Calculated properties

According to r2SCAN+rVV10, Cu₂HgGeS₄(001) on GaP(100) has a work of separation of 1.53 J/m², a shortest distance across of 2.23 Å and an interface dipole of -0.790 eV.

According to r2SCAN+rVV10 with HSE06 band edges, NiO(100) on a LaAsTe(001) substrate has a valence offset (film less substrate) of -2.21 eV and a conduction offset (film less substrate) of 1.96 eV.

According to r2SCAN+rVV10 with HSE06 band edges, Ba₂ZrS₄(001) on a TaON(100) substrate has a valence offset (film less substrate) of 1.20 eV and a conduction offset (film less substrate) of -0.517 eV.

At the r2SCAN+rVV10 level, α-NaFeO2-type HfSrN₂ in R-3m, rhombohedral shows a calculated band gap of 0.59 eV.

At the HSE06 + SOC level, a ZnO/Mg₀.₀₆₂₅Cd₀.₁₈₇₅Zn₀.₇₅O heterostructure, pseudomorphic on ZnO(0001) (remark: this method failed a lab check: barrier for holes) shows a hole barrier from the first layer into the second of 0.0206 eV.

According to r2SCAN+rVV10 with HSE06 band edges, R-3m RbNdSe2(10-14) on F-43m AlP(110) (remark: 4f levels left out) has a valence offset (film less substrate) of 0.198 eV and a conduction offset (film less substrate) of 0.442 eV.

At the r2SCAN+rVV10 level, Sn(110) on TaSb₂(20-1) shows a work of separation of 1.23 J/m², a shortest distance across of 2.86 Å and a contact potential of -0.363 eV.

At the HSE06 + SOC level, an Al₀.₁₈₇₅Ga₀.₈₁₂₅As₀.₅Sb₀.₅/AlAs₁₋ₓSbₓ (x = 0.5) heterostructure, pseudomorphic on InP(001) shows an electron barrier from the first layer into the second of 0.204 eV, a hole barrier from the first layer into the second of 0.369 eV, a calculated first layer's gap of 0.993 eV and a calculated second layer's gap of 1.57 eV.